When a (01-1)-oriented surface of triclinic TiNbSbO6 (#2) (top layer O (out of NbO), then O, O, Nb (out of NbO) and Sb) is calculated with DFT (r2SCAN), the surface energy σ is 0.77 J/m^2.
When a (10-11)-oriented surface of hexagonal SrAg5 (#191) (top layer Ag, then Ag and Ag) is calculated with DFT (r2SCAN), the E_vac − EF is 4.05 eV.
When a (100)-oriented surface of tetragonal TbCu4Al8 (#139) (top layer Al, then Al and 4 Cu) is calculated with DFT (r2SCAN), the E_vac − EF is 4.40 eV.
When a (100)-oriented surface of tetragonal BaTa4O6 (#123) (top layer BaTaO3, then Ta3O3 and, on the other side, top layer Ta3O3, then BaTaO3) is calculated with DFT (r2SCAN), the average surface energy is 1.55 J/m^2 and the azimuthally averaged mean surface stress (tensile > 0) is 3.1 N/m.
When Mg on Al's site in GaAl3O6 (P-1) (site 2i at 0.32 0.08 0.68) is calculated with hybrid DFT (HSE06) (remark: further charges may be stable), the full width at half maximum of the emission band at room temperature for electron capture at charge 0 is 0.76 eV.
When the point defect V(Bi) in trigonal BaMg2Bi2 (#164) is calculated with DD-RSH-CAM (remark: further charges may be stable), the double donor level (+1/+2) above Ev is 0.07 eV, the double donor level (+1/+2) below Ec is 1.17 eV, the donor level (0/+1) above Ev is 1.23 eV and the donor level (0/+1) below Ec is 0.00 eV.
When the point defect Bi(Pb) in tetragonal Pb2ZrTiO6 (#99) (at the defect's most favorable μ limit) is calculated with r2SCAN with HSE06 band edges (remark: further charges may be stable), the energy of defect formation with the Fermi level at the gap centre is 0.00 eV.
When the (010) surface of SrTa2O6 (Pnma) (ending in half a plane of SrO2 over O, from the bulk band edges) is calculated with hybrid DFT (HSE06), the conduction band minimum below the vacuum level is 2.45 eV.
We ran hybrid DFT (HSE06) on a Nb(Hf)-Zr(Hf) pair in monoclinic HfO2 (#14) and found that its complex binding energy for Fermi level at the host's own trapped hole's level (positive = bound) is 0.01 eV, its complex binding energy for EF at midgap (positive = bound) is 0.01 eV, its complex binding energy for EF at the CBM (positive = bound) is -0.08 eV and its complex binding energy for neutral pair from neutral constituents (positive = bound) is 0.01 eV.
When a (110)-oriented surface of tetragonal CaAg4 (#87) (top layer Ag, then Ag and Ca) is calculated with DFT (r2SCAN), the E_vac − EF is 4.17 eV.
When the point defect O(i) in rhombohedral Ag3BO3 (#167) is calculated with hybrid DFT (HSE06), the donor level (0/+1) above Ev is 0.53 eV, the donor level (0/+1) below Ec is 1.69 eV, the acceptor level (−1/0) above Ev is 0.62 eV, the acceptor level (−1/0) below Ec is 1.59 eV, the double acceptor level (−2/−1) above Ev is 1.05 eV and the double acceptor level (−2/−1) below Ec is 1.17 eV.
When a (111)-oriented surface of cubic Mg6Bi2PN (#225) (top layer a half layer of P, then Bi, from the bulk band edges) is calculated with hybrid DFT (HSE06), the IP is 5.60 eV.